Calculated properties

1. Mg2In2Se5 (P-3m1, no. 164), In 3d5/2 core level: HSE06 core-level binding energy referenced to the VBM 441.74 eV
2. Cu2CdGeSe2S2 (C2, no. 5), Se 3d core level, reference: 2H-NbSe2, in space group 194: r2SCAN core-level binding energy referenced to the VBM 54.30 eV, ΔBE 1.20 eV, core-level shift excluding final-state screening 0.71 eV, screening contribution to the core-level shift 0.49 eV
3. Ca2CrNbO6 (P21/c, no. 14), Ca 2p3/2 core level: r²SCAN+U core-level binding energy referenced to the VBM 346.88 eV
4. lanthanum diarsenide (Cc, no. 9), As 3d5/2 core level: HSE06 core-level binding energy referenced to the VBM 39.76 eV
5. β-GaAlO3, Al 2p core level, reference: aluminium, in space group 225: r2SCAN core-level binding energy referenced to the VBM 72.33 eV, ΔBE -0.37 eV, core-level shift excluding final-state screening -2.77 eV, screening contribution to the core-level shift 2.39 eV
6. orthorhombic palladium disulfide (Pbca, no. 61), S 2p core level, reference: 2H-TaS2, in space group 194: r2SCAN core-level binding energy referenced to the VBM 163.12 eV, ΔBE 2.31 eV, core-level shift excluding final-state screening 2.19 eV, screening contribution to the core-level shift 0.11 eV
7. ordered Sc0.125Al0.875N (Cm, no. 8), Al 2p3/2 core level: HSE06 core-level binding energy referenced to the VBM 70.76 eV
8. grattarolaite (Fe3O3(PO4)) (R3m), O 1s core level: r²SCAN+U core-level binding energy referenced to the VBM 528.57 eV